Compound, Functional, Interfacial work of separation [J/m2], Shortest nearest-neighbour distance across the interface [angstrom], Interface dipole [eV]
Lu2WO6(001) on top of rhombohedral LaAlO3(11-20), r2SCAN+rVV10, 2.17, 1.92, -0.53